DFT results

We ran r²SCAN on orthorhombic Mg4N5O4Ti6 (Cmmm) and found that its bulk modulus B0 is 216 GPa. We ran r²SCAN on orthorhombic CuNi3Zn4 (Pmm2) and found that its bulk modulus B0 is 160 GPa.